Simulation summary

PBEsol ΔSCF on r2SCAN+rVV10 geometries gives a surface Si atom (bonded to 3 Si, and to Ru of the adsorbate; 2.6 Å below the adsorbate-free surface's top heavy atom) beside reacted RuO4 (split into O2Ru (on Si) and 2 × O (on Si)) on F–Si(100)(2×1) with one Si–F bond per dimer atom (coverage 0.85 per nm²) (remark: its lab check passed, but had no case like this; other products may be lower) a BE(Si 2p3/2) relative to E_vac of the surface prior to adsorption (single-line experimental calibration) of 105.73 eV and a ΔEB(Si 2p3/2) relative to the substrate line of 0.09 eV. r2SCAN ΔSCF on r2SCAN+rVV10 geometries gives a surface Si atom (bonded to Si and 2 Ge, and to N of the adsorbate; 0.6 Å below the adsorbate-free surface's top heavy atom) beside intact adsorbed Hf(NMe2)4 on p(2×2) asymmetric-dimer phase of clean Si0.5Ge0.5(100) (coverage 0.82 per nm²) (remark: its lab check passed, but had no case like this; one random arrangement of the alloy; a bond of the surface opens) a BE(Si 2p3/2) relative to E_vac of the surface prior to adsorption (single-line experimental calibration) of 104.58 eV, a ΔEB(Si 2p3/2) relative to the substrate line of 0.37 eV, a Si 2p3/2 XPS shift due to initial-state effects, measured from the substrate's own peak of 0.22 eV and a final-state term of ΔEB(Si 2p3/2) relative to the substrate peak of 0.15 eV. r2SCAN ΔSCF on r2SCAN+rVV10 geometries predicts that a surface Si atom (bonded to 3 N, and to C of the adsorbate; 0.3 Å below the adsorbate-free surface's top heavy atom) beside intact adsorbed SiMe4 on clean β-Si3N4(0001) surface (coverage 0.67 per nm²) (remark: its lab check passed, but had no case like this; the surface is metastable, as it has a lower form; at best metastable, as a reacted form is lower) has a BE(Si 2p3/2) relative to E_vac of the surface prior to adsorption (single-line experimental calibration) of 106.83 eV, a ΔEB(Si 2p3/2) relative to the substrate line of 0.02 eV, a Si 2p3/2 XPS shift due to initial-state effects, measured from the substrate's own peak of 0.17 eV and a final-state term of ΔEB(Si 2p3/2) relative to the substrate peak of -0.15 eV.